SCAN+rVV10 gives cadmium-site manganese (Mn_Cd) (site 3 of 3) in Mg2Cd3S4Se in No. 160 (doped with 8.33% manganese) a net spin magnetisation per cell of 4.999 μ_B and a largest on-site spin moment of 4.403 μ_B.
DFT (PBEsol) predicts that magnesium-site silver (Ag_Mg) (site 2 of 6) in Mg3ZnO4 in No. 160 (doped with 5.56% silver) has a net spin magnetisation per cell of 1 μ_B and a largest on-site spin moment of 0.351 μ_B.
rev-vdW-DF2 predicts that a neutral selenium vacancy defect (v_Se) (site 4 of 7) in Hf4SSe7 in No. 156 (36-site supercell) (remark: doubtful) has a net spin magnetisation per cell of 0.023 μ_B and a largest on-site spin moment of 0.005 μ_B.
mTASK gives a neutral barium vacancy defect (v_Ba) (site 1 of 2) in Ba3As2P in No. 189 (36-site supercell) a net spin magnetisation per cell of 2 μ_B and a largest on-site spin moment of 0.182 μ_B.
DFT-LDA predicts that a neutral zinc vacancy defect (v_Zn) (site 3 of 3) in ScZn3InO6 in No. 160 (33-site supercell) has a net spin magnetisation per cell of 1.974 μ_B and a largest on-site spin moment of 0.183 μ_B.
r2SCAN meta-GGA predicts that the neutral oxygen interstitial (O_i) in MnAl5 in No. 189 (36-site supercell) (remark: doubtful: the moment doesn't fit the electron count, so bands are partly filled on this k-mesh) has a net spin magnetisation per cell of 1.599 μ_B and a largest on-site spin moment of 2.443 μ_B.
AK13 gives a neutral vanadium antisite on the indium site (site 2 of 2) in VIn2AlO6 in No. 146 (40-site supercell) a net spin magnetisation per cell of 9.998 μ_B and a largest on-site spin moment of 1.957 μ_B.
DFT (PBEsol) predicts that a neutral lanthanum vacancy defect (v_La) (site 2 of 3) in La3YO6 in No. 187 (30-site supercell) (remark: doubtful: the moment doesn't fit the electron count, so bands are partly filled on this k-mesh) has a net spin magnetisation per cell of 2.458 μ_B and a largest on-site spin moment of 0.203 μ_B.
AM05 gives lutetium-site calcium (Ca_Lu) in Lu2Ti2O7 in No. 12 (on 1 of 6 sublattice sites) (remark: doubtful: the moment doesn't fit the electron count, so bands are partly filled on this k-mesh) a net spin magnetisation per cell of 0.577 μ_B and a largest on-site spin moment of 0.060 μ_B.
DFT-LDA predicts that a neutral manganese antisite on the iodine site (Mn_I) in Mn2GeI6 in No. 162 (27-site supercell) (remark: not the ground state) has a net spin magnetisation per cell of 32 μ_B and a largest on-site spin moment of 4.681 μ_B.
r2SCAN meta-GGA gives a neutral gallium antisite on the phosphorus site (Ga_P) in In2GaPSb2 in No. 156 (24-site supercell) (remark: doubtful: the moment doesn't fit the electron count, so bands are partly filled on this k-mesh) a net spin magnetisation per cell of 0.555 μ_B and a largest on-site spin moment of 0.068 μ_B.
r2SCAN+D3(BJ) predicts that copper-site palladium (Pd_Cu) in AgCu2PS4 in No. 31 (doped with 25% palladium) has a net spin magnetisation per cell of 1 μ_B and a largest on-site spin moment of 0.401 μ_B.
DFT (PBEsol) gives tellurium-site phosphorus (P_Te) in NaLiTe in No. 62 (on 1 of 8 sublattice sites) a net spin magnetisation per cell of 0.936 μ_B and a largest on-site spin moment of 0.187 μ_B.
DFT (PBEsol) gives a neutral palladium vacancy defect (v_Pd) in Cs3PdH5 in No. 127 (36-site supercell) (remark: doubtful) a net spin magnetisation per cell of 0.108 μ_B and a largest on-site spin moment of 0.004 μ_B.
mBEEF predicts that aluminum-site germanium (Ge_Al) in a sheet of MgAl2Se4 (on 1 of 8 sublattice sites) (remark: doubtful: the moment doesn't fit the electron count, so bands are partly filled on this k-mesh) has a net spin magnetisation per cell of 0.556 μ_B and a largest on-site spin moment of 0.110 μ_B.
DFT (PBEsol) gives iodine-site tellurium (Te_I) in RbKBrI in No. 123 (on 1 of 8 sublattice sites) a net spin magnetisation per cell of 0.998 μ_B and a largest on-site spin moment of 0.423 μ_B.
r2SCAN meta-GGA predicts that lithium-site nickel (Ni_Li) in a sheet of LiH2N (doped with 12.5% nickel) has a net spin magnetisation per cell of 1 μ_B and a largest on-site spin moment of 0.897 μ_B.
DFT-LDA gives silicon-site molybdenum (Mo_Si) in stannite Cu2ZnSiTe4 in No. 121 (on 1 of 5 sublattice sites) a net spin magnetisation per cell of 2 μ_B and a largest on-site spin moment of 1.341 μ_B.
HSE06 hybrid DFT predicts that a neutral N vacancy (next to 6 Ti) in Ti3Cr2C2N3 in R-3m (40-atom cell) has a net spin magnetisation per cell of 19 μ_B and a largest on-site spin moment of 2.501 μ_B.
v2-sregTM gives tungsten-site bismuth (Bi_W) in huanzalaite (MgWO4) (on 1 of 8 sublattice sites) a net spin magnetisation per cell of 1.003 μ_B and a largest on-site spin moment of 0.264 μ_B.
rVV10 gives molybdenum-site iron (Fe_Mo) (site 1 of 3) in WMo3S6Te2 in No. 6 (on 1 of 6 sublattice sites) a net spin magnetisation per cell of 2 μ_B and a largest on-site spin moment of 1.840 μ_B.
r2SCAN+rVV10 predicts that barium-site lanthanum (La_Ba) in BaV3O8 in No. 11 (on 1 of 4 sublattice sites) has a net spin magnetisation per cell of 5 μ_B and a largest on-site spin moment of 0.869 μ_B.
TPSSh predicts that the neutral bismuth self-interstitial (Bi_i) in NaGeBiTe3 in No. 156 (24-site supercell) (remark: doubtful) has a net spin magnetisation per cell of 0.500 μ_B and a largest on-site spin moment of 0.068 μ_B.
DFT-LDA gives lithium-site antimony (Sb_Li) in trigonal LiNbO3 (on 1 of 8 sublattice sites) (remark: doubtful) a net spin magnetisation per cell of 0.003 μ_B.